{"formula": "hexagonal CaZnAsF", "sg": "P-6m2", "case": "pressure: 6 GPa", "xc": "DFT (PBEsol)", "average volume per atom [A^3/atom]": 22.0}